First-principles data

Task: estimate the LAK on r2SCAN geometries result for a Ga atom (bonded to 4 O; 3.15 Å from the defect) at an O vacancy holding one H (charge -1; as H on metal; the missing O was bonded to 2 In, 1 Ga and 1 Zn; nearest metals In at 2.0 Å, In at 2.2 Å, Zn at 2.5 Å, Ga at 3.0 Å and Zn at 3.1 Å) in amorphous oxide with a metal composition of In:Ga:Zn = 2:1:3 (remark: such values missed their lab check; a learned potential made the glass; metals trap two of the electrons, and in HSE06 such forms are almost never as stable as charge +1).
Answer: quadrupole coupling C_Q of ⁷¹Ga 19.0 MHz

Q: What does collision-limit rate theory on PBE0-D3(BJ)//ωB97X-D3(BJ) give for the exchange reaction WH(O)2Cl(g) + BH3(g) → WH2(O)2(g) + BH2Cl(g) (remark: not checked against measurements; no saddle was found, and the real rate may be far lower; the pair may be trapped as a complex)?
A: The log10 of an upper bound on the rate constant in cm³ molecule⁻¹ s⁻¹ (100 °C, high-pressure limit) is -16.3, the log10 of an upper bound on the rate constant in cm³ molecule⁻¹ s⁻¹ (200 °C, high-pressure limit) is -14.7, the log10 of an upper bound on the rate constant in cm³ molecule⁻¹ s⁻¹ (300 °C, high-pressure limit) is -13.7 and the log10 of an upper bound on the rate constant in cm³ molecule⁻¹ s⁻¹ (400 °C, high-pressure limit) is -13.0.

Q: What does HSE06 give for Mn at the Si position (Mn(Si)) in 3C-SiC (3C polytype, charge +1, spin 1, about Td symmetry, nucleus: Si with 4 C at 1.88 to 1.89 Å, 5.35 Å from the atom with the most spin, mean of 12 alike) (remark: may be spin-contaminated; the isotropic part lacks core polarization)?
A: The isotropic ²⁹Si hyperfine coupling a is -0.40 MHz and the axial ²⁹Si hyperfine coupling b (A∥ = a + 2b) is -0.12 MHz.

Q: What does binary-encounter-Bethe (BEB) theory on G0W0 levels//ωB97X-D3(BJ) give for gaseous MoF4(NH2) (name: amidotetrafluoromolybdenum) (remark: not checked against measurements)?
A: The total electron-impact ionization cross section at 70 eV is 11.0 Å², the total electron-impact ionization cross section at 100 eV is 11.7 Å², the total electron-impact ionization cross section at 200 eV is 10.5 Å², the total electron-impact ionization cross section at 500 eV is 6.80 Å² and the total electron-impact ionization cross section at 1000 eV is 4.30 Å².

Task: estimate the DD-r2SCAN result for Ni on Zr's site in monoclinic ZrO2 in P21/c (net spin 1 μB at charge +1 and 2 μB at charge 0) (remark: the same atoms are lower as another defect).
Answer: mass-weighted displacement ΔQ between the charge states (+1/0) 2.02 amu^½ Å and largest displacement of an atom between the charge states (+1/0) 0.27 Å

Task: estimate the G0W0@r2SCAN + r2SCAN+rVV10 relaxation energies result for a Mo interstitial defect (Mo(i)) in cristobalite-like GeSe2 in I-42d, No. 122 (remark: a lower state may be missing; less sure for a partly filled d or f shell; not converged with the cell's size; not checked against measurements).
Answer: transition level above valence band (+1/0) 1.45 eV and transition level above valence band (0/-2) 1.93 eV

Q: What does rev-vdW-DF2 on r2SCAN+rVV10 geometries give for one HF molecule in non-crystalline SiOₓ of composition x = 1.5 (Si44O66 cell) (remark: not checked against measurements; the glass is a bond-switching model)?
A: The solution energy at the lowest site (from the free gas, negative if bound, median over 5 cells) is -0.49 eV.

Q: What does DD-PBE0 on HSE06 geometries give for Br at the O position (Br(O)) in c-In2O3 (charge +2, spin 1/2, about C1 symmetry, nucleus: In with 5 O at 2.06 to 2.22 Å and 1 Br at 2.97 Å, 5.12 Å from the atom with the most spin)?
A: The quadrupole coupling eQVzz/h of ¹¹⁵In is 153 MHz and the net spin on the atom (in its Voronoi cell) is 0.006 electrons.